Computed values

According to r2SCAN, Nb5WC3B3 (P3m1) (P = 7.5 GPa) has a length of lattice vector a of 3.231 Å, a cell parameter along the c axis of 14.96 Å, a crystallographic density Dx of 8.801 g cm⁻³, an average nearest-neighbor distance of 2.209 Å and an avg. NN distance at the W site (6 neighbors) of 2.151 Å.